Simulation summary

Calculations on intermetallic YAg3 (space group I4/mmm) with Meep, on r²SCAN yield a wire grid's extinction ratio at 365 nm of 17.2 dB and a wire grid's transmittance at 365 nm of 63 %.
With Meep, on r²SCAN, we obtain for TaS2 (space group P63mc) a wire grid's extinction ratio at 365 nm of 16.9 dB and a wire grid's transmittance at 365 nm of 73 %.